YScO$_3$ (yttrium scandate) [R$\bar{3}$, No. 148], for T = 600 K / r²SCAN / upper cut-off frequency enclosing 50% of the integrated spectral thermal conductivity κ(ω): 70 cm⁻¹ / upper cut-off frequency enclosing 90% of the integrated spectral thermal conductivity κ(ω): 219 cm⁻¹